First-principles data

We ran r²SCAN+rVV10 shifted to the HSE06 gap on the strontium zirconium bromide SrZrBr6 (space group C2/m) and found that its refractive index for 589 nm light polarised parallel to the b-axis is 2.01, its refractive index at 37° from [001] at a wavelength of 589 nm is 2.02 and its n(589 nm) at 21° from the a axis is 2.05. When C6H5ClN6 (space group Pc) is calculated with r²SCAN+rVV10 shifted to the HSE06 gap, the n(589 nm) at 19° from the a axis is 1.67, the refractive index for 589 nm light polarised parallel to the b-axis is 1.87 and the refractive index at 20° from [001] at a wavelength of 589 nm is 2.00. We ran r²SCAN shifted to the HSE06 gap on Ce3MnAlS7 (space group P63) and found that its ordinary-ray index of refraction at a wavelength of 589 nm is 2.44 and its refractive index along the c axis at 589 nm is 2.43. When the strontium yttrium bismuth oxide Sr2YBiO6 (space group R-3) is calculated with r²SCAN shifted to the HSE06 gap, the ordinary-ray index of refraction at a wavelength of 589 nm is 2.02 and the refractive index along the c axis at 589 nm is 2.00. We ran r²SCAN shifted to the HSE06 gap on Rb2IrTe3O12 (space group C2/m) and found that its n(589 nm) at 19° from the a axis is 1.83, its refractive index for 589 nm light polarised parallel to the b-axis is 1.88 and its refractive index at 15° from [001] at a wavelength of 589 nm is 2.14. When TlI3 (space group Pnma) is calculated with r²SCAN+rVV10 shifted to the HSE06 gap, the refractive index along the a axis at 589 nm is 3.88, the refractive index for 589 nm light polarised parallel to the b-axis is 2.27 and the refractive index along the c axis at 589 nm is 3.27. When BaAg2SiSe2S2 (space group C2) is calculated with r²SCAN+rVV10 shifted to the HSE06 gap, the n(589 nm) at 27° from the a axis is 2.52, the refractive index at 13° from [001] at a wavelength of 589 nm is 2.69 and the refractive index for 589 nm light polarised parallel to the b-axis is 2.71. When the lanthanum platinum oxide La2PtO2 (space group I4/mmm) is calculated with r²SCAN shifted to the HSE06 gap, the ordinary-ray index of refraction at a wavelength of 589 nm is 2.06 and the refractive index along the c axis at 589 nm is 3.29.